Simulation summary

[rev-vdW-DF2] 5-layer stack of BN in Ab Bc Ca Ac Ba stacking, anion positions in capital letters, lowest atomic plane first (remark: not checked against measurements): spacing between the facing atomic planes of layers 1 and 2 (from the bottom) = 3.272 Å, spacing between the facing atomic planes of layers 2 and 3 (from the bottom) = 3.262 Å, spacing between the facing atomic planes of layers 3 and 4 (from the bottom) = 3.279 Å, spacing between the facing atomic planes of layers 4 and 5 (from the bottom) = 3.273 Å
[LDA] 5-layer-thick WSe₂ film stacked AbA-CaC-AcA-CbC-BcB, anion positions in capital letters, lowest atomic plane first (remark: not checked against measurements): spacing between the facing atomic planes of layers 1 and 2 (from the bottom) = 3.084 Å, spacing between the facing atomic planes of layers 2 and 3 (from the bottom) = 3.074 Å, spacing between the facing atomic planes of layers 3 and 4 (from the bottom) = 3.091 Å, spacing between the facing atomic planes of layers 4 and 5 (from the bottom) = 3.065 Å
[r2SCAN+rVV10] GaSe (3 ML, AbbA BccB CaaC stacking), anion positions in capital letters, lowest atomic plane first: spacing between the facing atomic planes of layers 1 and 2 (from the bottom) = 3.309 Å, spacing between the facing atomic planes of layers 2 and 3 (from the bottom) = 3.309 Å
[LDA] GaS (3 ML, AbbA BccB CaaC stacking), anion positions in capital letters, lowest atomic plane first (remark: not checked against measurements): spacing between the facing atomic planes of layers 1 and 2 (from the bottom) = 3.017 Å, spacing between the facing atomic planes of layers 2 and 3 (from the bottom) = 3.017 Å
[r2SCAN+rVV10] a 5-layer stack of MoS2 in AbA BcB CbC AcA CaC stacking, sites lettered from the bottom, anions in capitals: spacing between the facing atomic planes of layers 1 and 2 (from the bottom) = 3.098 Å, spacing between the facing atomic planes of layers 2 and 3 (from the bottom) = 3.108 Å, spacing between the facing atomic planes of layers 3 and 4 (from the bottom) = 3.090 Å, spacing between the facing atomic planes of layers 4 and 5 (from the bottom) = 3.117 Å
[optB86b-vdW] 5-layer WS₂ with AbA CaC AcA CaC AbA stacking, anion positions in capital letters, lowest atomic plane first (remark: not checked against measurements): spacing between the facing atomic planes of layers 1 and 2 (from the bottom) = 3.068 Å, spacing between the facing atomic planes of layers 2 and 3 (from the bottom) = 3.075 Å, spacing between the facing atomic planes of layers 3 and 4 (from the bottom) = 3.075 Å, spacing between the facing atomic planes of layers 4 and 5 (from the bottom) = 3.068 Å
[r2SCAN+rVV10] 3-layer MoSe₂ with AbA BcB CbC stacking, anion positions in capital letters, lowest atomic plane first: spacing between the facing atomic planes of layers 1 and 2 (from the bottom) = 3.250 Å, spacing between the facing atomic planes of layers 2 and 3 (from the bottom) = 3.250 Å
[rev-vdW-DF2] AbA-BcB-AbA-stacked MoSe₂/WSe₂/MoSe₂ heterotrilayer, stacking sequence read from the bottom up, capital letters denote anions, lattice-matched by strain (remark: not checked against measurements): spacing between the facing atomic planes of layers 1 and 2 (from the bottom) = 3.172 Å, spacing between the facing atomic planes of layers 2 and 3 (from the bottom) = 3.172 Å
[rev-vdW-DF2] a 4-layer stack of WSi2N4 in AbBcBbA BcCaCcB CaAbAaC AbBcBbA stacking, sites lettered from the bottom, anions in capitals (remark: not checked against measurements): spacing between the facing atomic planes of layers 1 and 2 (from the bottom) = 2.996 Å, spacing between the facing atomic planes of layers 2 and 3 (from the bottom) = 2.996 Å, spacing between the facing atomic planes of layers 3 and 4 (from the bottom) = 2.996 Å
[LDA] a stack of MoS2, MoS2 and WS2 (bottom to top) in AbA BcB AbA stacking, sites lettered from the bottom, anions in capitals, strained to a common lattice (remark: not checked against measurements): spacing between the facing atomic planes of layers 1 and 2 (from the bottom) = 2.890 Å, spacing between the facing atomic planes of layers 2 and 3 (from the bottom) = 2.913 Å
[optB86b-vdW] a 4-layer stack of H-MoTe2 in AbA CaC AcA CbC stacking, sites lettered from the bottom, anions in capitals (remark: not checked against measurements): spacing between the facing atomic planes of layers 1 and 2 (from the bottom) = 3.451 Å, spacing between the facing atomic planes of layers 2 and 3 (from the bottom) = 3.413 Å, spacing between the facing atomic planes of layers 3 and 4 (from the bottom) = 3.451 Å
[r2SCAN+rVV10] stack of α-In2Se3-type Ga2Se3 (fourfold side down), α-In2Se3-type Ga2Se3 (fourfold side down) and α-In2Se3-type Ga2Se3 (fourfold side up) (bottom to top) in AbBcA BcCaB CbAaC stacking, anion positions in capital letters, lowest atomic plane first (remark: not checked against measurements): spacing between the facing atomic planes of layers 1 and 2 (from the bottom) = 3.227 Å, spacing between the facing atomic planes of layers 2 and 3 (from the bottom) = 3.223 Å
[LDA] 4-layer stack of InSe in AbbA BaaB AccA CaaC stacking, anion positions in capital letters, lowest atomic plane first (remark: not checked against measurements): spacing between the facing atomic planes of layers 1 and 2 (from the bottom) = 2.948 Å, spacing between the facing atomic planes of layers 2 and 3 (from the bottom) = 2.863 Å, spacing between the facing atomic planes of layers 3 and 4 (from the bottom) = 2.947 Å